Calculated properties

TaSi2 (P6222), interstitial Zn by optB86b-vdW on r2SCAN geometries (remark: not checked against measurements) → E_sol(Zn) vs. bulk Zn 3.86 eV
gaseous S3, name: trisulfur by PBE0-D3(BJ)//ωB97X-D3(BJ) (remark: not checked against measurements) → adiabatic ionisation potential (AIP) for forming the rearranged cation 9.07 eV, E(neutral) − E(anion) with both at the neutral equilibrium geometry 2.36 eV, vertical detachment energy of the anion 2.62 eV
α-cristobalite SiO2(101) with 4.9 single silanols per nm², band of the rock of CH3 bonded to C (mixed with the skeletal bend at C bonded to three C and N; the 4th highest in wavenumber of 4 such; one mode per cell) at the reacting site after the step O-H* + Mo(NtBu)2(NMe2)2 → O-Mo(NtBu)2(NMe2)* + HNMe2, 1.6 nm² cell by r2SCAN+rVV10 (remark: the product may have lower forms; less sure, as it couples to atoms that were held) → share of the assigned vibration in the band 21 %
clean (110) surface of molybdenum, one impact of a neutral 35 eV Ar atom, θ = 0° from the surface normal, impact parameter b = 0.87 Å (Mo, top layer) and 0.84 Å (Mo, depth 2.1 Å), T_slab = 0 K, depth = 0 at the topmost host atom, negative above by r2SCAN molecular dynamics (remark: one trajectory, not a mean) → PE gain (t = 1 fs) -0.03 eV, PE gain (t = 6 fs) -0.01 eV, PE gain (t = 11 fs) 0.18 eV, PE gain (t = 16 fs) 1.19 eV, PE gain (t = 21.3 fs) 8.02 eV, PE gain (t = 26.4 fs) 19.23 eV
SiMe3(NMe2) adsorbed on fluorinated rutile TiO2(110), with 5.2 terminal F and 5.2 bridging F per nm², coverage 0.87 per nm², intact by rev-vdW-DF2//r2SCAN+rVV10 (remark: not checked against measurements; the gap nearly closes, so it's sensitive to the cell and method; depends on the slab's thickness; the surface is metastable, as it has a lower form) → adsorption energy, negative when adsorption is favourable -0.90 eV
ZrO2:Ce (Pca2₁, Ce on 6.25% of cation sites), (001) growth plane, +1% biaxial strain, disorder represented by a single quasi-random Zr30Ce2O64 supercell by r2SCAN+rVV10 → ECN(Ce) 6.7, mean bond length at Ce sites 2.275 Å, ECN(Zr) 6.7, mean bond length at Zr sites 2.155 Å, ECN(O) 3.4, mean bond length at O sites 2.159 Å
amorphous In-Ga-Zn oxide (In:Ga:Zn = 1:3:2), O atom (neighbours Ga at 1.89 Å (which has 5 O), Ga at 1.92 Å (3 O), Zn at 1.96 Å (4 O), Zn at 2.25 Å (5 O); 3.26 Å from the defect) at an O vacancy holding one H (charge 0; as H on metal; the missing O was bonded to 2 Ga and 1 Zn; nearest metals Ga at 1.7 Å, Ga at 1.8 Å, Zn at 2.0 Å, Ga at 3.5 Å and Zn at 3.6 Å) by r2SCAN meta-GGA (remark: a learned potential made the glass; this form is never the stable one in HSE06) → s contribution to the local spin moment in the PAW sphere 0.004 electrons, p-orbital spin population in the atom's PAW sphere 0.044 electrons
amorphous HfO2 with 6.7 OH/nm², reaction HfI4 → HfI3* + I*, 1.19 nm² supercell by rev-vdW-DF2//r2SCAN+rVV10 (remark: r2SCAN+rVV10 missed its lab check on barriers; one patch of a glass that a learned potential made) → surface reaction barrier starting from the adsorbed state 0.66 eV, transition-state level, with the zero of energy at the separated reactants -1.74 eV